Simulation summary

1. α-cristobalite SiO2(101) with 4.9 single silanols per nm², band of the antisymmetric Ti-O stretch of O bonded to C and Ti (mixed with the O-C stretch of CH3 bonded to O; one mode per cell) at the reacting site after the step Hf-O-H* + Ti(OMe)4 → Hf-O-Ti(OMe)3* + MeOH (earlier: HfCl4 binds at O-H and loses Cl as HCl, then H2O replaces the grafted group's Cl with OH, releasing HCl (three times)), 1.6 nm² cell: r²SCAN+rVV10 (remark: not checked against measurements; the product may have lower forms) infrared intensity (per cell, field normal to the surface) 42 km/mol